Crystal; Symmetry; Functional; Energy of formation [eV per atom]; experiment
tetragonal S₂Si; I4̄2d; DFT (r2SCAN); -0.8; S2Si (Ibam): formation enthalpy -250.6 kJ/mol (298 K)